{"compound": "LaScO3", "space_group": "P3m1", "system": "with the lattice vectors of LaYO3", "method": "MACE-MPA-0 (machine-learned potential)", "lowest optical phonon at the zone centre (negative if imaginary) [cm⁻¹]": 104.4}
{"compound": "NiB4", "space_group": "R-3m", "system": "+1.6% biaxial strain in (0001), no Poisson relaxation", "method": "r2SCAN", "density of states within about 0.2 eV of the Fermi level [states/eV per atom]": 0.166, "energy relative to the unstrained cell [meV/atom]": 6.063, "mean in-plane stress, positive in tension [GPa]": 7.995}
{"compound": "Ti3TaC3", "space_group": "Cmcm", "method": "GFN1-xTB (tight binding)", "remark": "without LO-TO splitting", "highest zone-center phonon [cm⁻¹]": 653}
{"compound": "beta-cristobalite SiO2", "space_group": "I-42d", "system": "+6.75% shear deformation between [100] and [001]", "method": "HSE06", "electron effective mass [electron masses]": 0.56, "lab value": "SiO2 (amorphous): electron mass 0.5 m_e (film, tunnelling effective mass, thermally grown thin oxide, Fowler-Nordheim tunnelling)"}
{"compound": "LaTiP2", "space_group": "R-3m", "method": "LDA", "remark": "doubtful: it includes the strain energy of another functional's geometry", "formation energy [eV per atom]": -1.31}
{"compound": "Au4Ag2Li3", "space_group": "C2/m", "method": "PBEsol", "density of states within about 0.2 eV of the Fermi level [states/eV per atom]": 0.247}
{"compound": "AlInS3", "space_group": "R3m", "method": "ωB97X", "calculated band gap [eV]": 7.45}
{"compound": "AgCa2AlTe4", "space_group": "I-42m", "method": "PBEsol", "elastic constant C11 [GPa]": 36.56, "elastic constant C12 [GPa]": 32.73, "elastic constant C13 [GPa]": 32.32, "elastic constant C33 [GPa]": 51.45, "elastic constant C44 [GPa]": -4.58}
{"compound": "InAl2Sb3", "space_group": "Imm2", "system": "+2.25% shear deformation between [010] and [100]", "method": "LDA", "remark": "without LO-TO splitting", "highest zone-center phonon [cm⁻¹]": 316}
{"compound": "AuAg2Se2", "space_group": "C2/m", "method": "PBEsol", "formation energy [eV per atom]": 0.03}
{"compound": "Cu2HgSiSeTe3", "space_group": "P1", "method": "PET-OMAD-S (machine-learned potential)", "volume [Å³ per atom]": 26.3}
{"compound": "Sc2Ti3N4", "space_group": "P-3m1", "system": "biaxially strained by +2% in the (0001) plane", "method": "LDA (VWN)", "density of states within about 0.2 eV of the Fermi level [states/eV per atom]": 0.492}
{"compound": "CoRh3Bi4S4", "space_group": "R3", "method": "r2SCAN", "hole mass (harmonic mean over directions) [m_e]": 0.394}
{"compound": "Mo3Au5", "space_group": "Pmm2", "method": "PBEsol", "volume [Å³ per atom]": 16.4}
{"compound": "Ge2Ga2Te5", "space_group": "P-3m1", "method": "vdW-DF-C09", "volume [Å³ per atom]": 26.8}
{"compound": "MnPd2Ga", "space_group": "Fm-3m", "method": "MACE-MPA-0 (machine-learned potential)", "volume [Å³ per atom]": 15.0}
{"compound": "SO3", "space_group": "P21/c", "system": "-2% uniaxial strain along [001]", "method": "HSE06+BSE", "binding energy of the lowest direct exciton [eV]": 2.164, "energy of the lowest bright exciton [eV]": 5.858, "refractive index at 589 nm with excitons": 1.709}
{"compound": "SiH4", "space_group": "I-43m", "method": "LDA", "bulk modulus [GPa]": 8, "lab value": "SiH4 (silane IV, monoclinic, P21/c): bulk modulus 7.3 GPa (polycrystal, 298 K, high-pressure phase, extrapolated to zero pressure from 12.6-23.5 GPa, K0' fixed at 4, high-pressure X-ray diffraction)"}
{"compound": "Li2NiIn", "space_group": "F-43m", "system": "on the lattice of Li2PtIn", "method": "PBEsol", "remark": "doubtful: differences from other cells or methods may come from unequal k-meshes, smearings or other settings", "shear modulus (Hill average) [GPa]": 25.63, "Young's modulus (Hill average) [GPa]": 64.37, "elastic constant C11 [GPa]": 60.68, "elastic constant C12 [GPa]": 35.59, "elastic constant C44 [GPa]": 41.19}
{"compound": "YZnSb", "space_group": "P6_3/mmc", "method": "HSE06", "density of states within about 0.4 eV of the Fermi level [states/eV per atom]": 0.472}
{"compound": "Y4Ir3Au", "space_group": "P4/mmm", "system": "under uniaxial strain of +3% in the [100] direction", "method": "BLYP", "density of states within about 0.2 eV of the Fermi level [states/eV per atom]": 0.480}
{"compound": "HfTa2N", "space_group": "P4/nmm", "method": "r2SCAN", "elastic constant C33 [GPa]": 364.6, "elastic constant C44 [GPa]": 96.50, "Poisson's ratio (Hill average)": 0.328, "longitudinal speed of sound in a polycrystal [km/s]": 4.726, "transverse speed of sound in a polycrystal [km/s]": 2.389, "elastic Debye temperature [K]": 322.5}
{"compound": "MgNiGaO4", "space_group": "Imma", "system": "biaxially strained by +1% in the (100) plane", "method": "BEEF-vdW", "magnetic moment [μB per atom]": 0.14}
{"compound": "Hf3ZrRu4", "space_group": "Fmmm", "method": "r2SCAN", "volume [Å³ per atom]": 17.0}